DFT results

## regular O atom (as a self-trapping site) near the interface of amorphous HfO2 on amorphous SiO2, interface 2, depth 0.6 Å into a-HfO2, CN(Hf) = 1, CN(Si) = 1
TASK results
remark: one site in one model; one charge is only metastable; the glass itself may hold the carrier; the same calculation in HSE06 missed its lab check
(+1/0) charge transition level above the a-HfO2 VBM: -0.53 eV